{"formula": "O vacancy near the amorphous La2O3/amorphous HfO2 interface", "case": "distance to interface 1 = 1.2 Å, in a-La2O3, neighbors 1 × Hf, 3 × La, E_F − E_VBM(a-La2O3) = 0, μ from the O2 molecule", "xc": "HISS", "remark": "one site in one model; includes a wider rearrangement of the stack; not converged with the cell's size; a lower structure may be missing; not checked against measurements", "defect formation energy in charge state +2 [eV]": -1.16}
{"formula": "interstitial O near the HfO2/Si(001) interface", "case": "0.9 Å into the amorphous HfO2 from interface 2, the lower (001) face of Si against HfO2, bonded to 1 Hf + 1 Si at charge 0, bonded to 1 Hf + 1 Si at charge -2, Fermi level at the VBM of Si, against O2 molecules", "xc": "HSE06", "remark": "one site in one model; the defect moves or rebonds away from this site; not checked against measurements", "defect formation energy in charge state 0 [eV]": -3.67}
{"formula": "adsorbed OH on Rh(111) (cyclopentadienyl precoverage 1.3 nm⁻²)", "case": "in-plane cell area 1.57 nm²", "xc": "r2SCAN+rVV10//rev-vdW-DF2", "remark": "the same calculation in rev-vdW-DF2 missed its lab check on clean surfaces; the slab's lower magnetic state isn't used", "ΔE_form (ref. H2O(g) and H2(g)) [eV]": -0.15}
{"formula": "F_O in amorphous In-Ga-Zn-O (In:Ga:Zn = 1:1:2)", "case": "O site, originally CN = 3 with r(O–Ga) = 1.79, 1.85 Å and r(O–Zn) = 1.94 Å, E_C − E_F = 0, w.r.t. ½F2 and ½O2", "xc": "HSE06", "remark": "a learned potential made the glass; not checked against measurements; one site in one model; it settled at another place or with other bonds", "formation energy in charge state +1 [eV]": -0.54}
{"formula": "N on Si's site near the interface of pseudomorphic Si0.75Ge0.25 on Si(001)", "case": "2.4 Å into the Si from interface 1, at a site bonded to 4 Si, Fermi level at the VBM of Si0.75Ge0.25, against N2 molecules and Si", "xc": "r2SCAN", "remark": "one site in one model; not checked against measurements", "defect formation energy in charge state +1 [eV]": 1.52, "defect formation energy in charge state 0 [eV]": 1.39, "defect formation energy in charge state -1 [eV]": 1.79}
{"formula": "interstitial Cl in amorphous InGaZnO4 (cooled at 3 K/ps)", "case": "at a site where it rests at charge -1 as a chloride ion, with Cl bonded to Zn at 2.47 Å, Zn at 2.59 Å, Zn at 2.83 Å, Fermi level at the conduction band minimum, against ½Cl2", "xc": "r2SCAN", "remark": "a learned potential made the glass; not checked against measurements; one site in one model; includes a lasting rearrangement of the glass", "formation energy in charge state -1 [eV]": -0.90}
{"formula": "SiH3SiH2SiH2 on PF3-covered, Si-terminated CoSi2(111) (PF3 coverage 1.8 nm⁻²)", "case": "in-plane cell area 1.12 nm²", "xc": "RPBE//rev-vdW-DF2", "remark": "the same calculation in rev-vdW-DF2 missed its lab check on clean surfaces", "ΔE_form (ref. SiH4(g) and H2(g)) [eV]": 0.03}
{"formula": "substitutional Cl on the O site in amorphous Ga-Zn-O (Ga:Zn = 5:1)", "case": "site: O, original coordination: 3 Ga (1.85, 1.85, 1.89 Å), Fermi level: CBM, reference states: ½Cl2 and ½O2", "xc": "DD-PBE0", "remark": "a learned potential made the glass; not checked against measurements; one site in one model; the ion has left its site, so it's more like an interstitial near a neutral vacancy", "formation energy in charge state -1 [eV]": 2.65}
{"formula": "Al(CH3CH(CH2)CH3)2Cp/Ni2Al3(10-11) (Al-terminated)", "xc": "RPBE//rev-vdW-DF2", "remark": "the same calculation in rev-vdW-DF2 missed its lab check; an adsorbate's ring lies on the surface, and has nearly left its metal", "formation energy relative to gas-phase Al(CH3CH(CH2)CH3)2Cp [eV]": -0.12, "E_form (ref. Al(s), CH4(g), H2(g)) [eV]": 12.74}
{"formula": "N(CH3)2 adsorbed on the Al/Co-terminated (110) surface of CoAl precovered with Al at 14.3 nm⁻²", "case": "in-plane cell area 0.91 nm²", "xc": "RPBE//rev-vdW-DF2", "remark": "the same calculation in rev-vdW-DF2 missed its lab check on clean surfaces", "E_form (ref. CH4(g), NH3(g), H2(g)) [eV]": 1.29, "weakening of adsorption relative to the clean surface (positive if weaker) [eV]": -1.18}
{"formula": "Cl on O's site in amorphous Ga-Zn oxide (Ga:Zn = 1:1)", "case": "at an O site originally bonded to Ga at 1.86 Å, Ga at 1.87 Å, Zn at 1.93 Å, Fermi level at the conduction band minimum, against ½Cl2 and ½O2", "xc": "HSE06", "remark": "a learned potential made the glass; not checked against measurements; one site in one model; the ion has left its site, so it's more like an interstitial near a neutral vacancy", "formation energy in charge state -1 [eV]": 2.47}
{"formula": "Al(dmap)Cl adsorbed on Al/Cu-terminated η2-CuAl(001) (axes b < c < a)", "case": "dmap: 1-dimethylamino-2-propoxide", "xc": "optB88-vdW//rev-vdW-DF2", "remark": "the same calculation in rev-vdW-DF2 missed its lab check", "formation energy, reference states Al(s), CH4(g), H2O(g), NH3(g), HCl(g) and H2(g) [eV]": -0.34}
{"formula": "vacancy on the Ga site near the interface of Al2SiO5 and GaN (0001)", "case": "interface 1 between Ga-polar GaN (0001) and Al2SiO5, 3.5 Å into the GaN, site with 4 N bonds, ε_F at VBM of GaN, α-Ga reference", "xc": "HISS", "remark": "one site in one model; the defect moves or rebonds away from this site; includes a wider rearrangement of the stack; not converged with the cell's size; a hybrid's energy for a metal is a doubtful reference; not checked against measurements", "defect formation energy in charge state +3 [eV]": 1.21, "defect formation energy in charge state +2 [eV]": 2.99}
{"formula": "interstitial H near the interface of HfSiO4 on Si(001)", "case": "3.7 Å into the Si from interface 1, the upper (001) face of Si against HfSiO4, bonded to 2 Si at charge +1, bonded to 1 Si at charge -1, Fermi level at the VBM of Si, against H2 molecules", "xc": "r2SCAN", "remark": "one site in one model; not checked against measurements", "defect formation energy in charge state 0 [eV]": 1.40}
{"formula": "copper interstitial close to the amorphous Al2O3/amorphous InGa3Zn2O8 interface", "case": "1.0 Å into the amorphous InGa3Zn2O8 from interface 2, bonded to 4 O at charge +3, bonded to 2 O at charge +1, Fermi level at the VBM of amorphous InGa3Zn2O8, against fcc Cu", "xc": "HSE06", "remark": "one site in one model; includes a wider rearrangement of the stack; the defect moves or rebonds away from this site; not converged with the cell's size; a hybrid's energy for a metal is a doubtful reference; not checked against measurements", "defect formation energy in charge state +3 [eV]": -4.73, "defect formation energy in charge state +2 [eV]": -4.33}
{"formula": "oxygen interstitial close to the amorphous SiO2/amorphous InGaZnO4 interface", "case": "5.1 Å into the amorphous InGaZnO4 from interface 1, bonded to 1 O at charge +2, bonded to 1 Ga + 1 In + 1 Zn at charge 0, Fermi level at the VBM of amorphous InGaZnO4, against O2 molecules", "xc": "HSE06", "remark": "one site in one model; the defect moves or rebonds away from this site; not checked against measurements", "defect formation energy in charge state 0 [eV]": 1.26}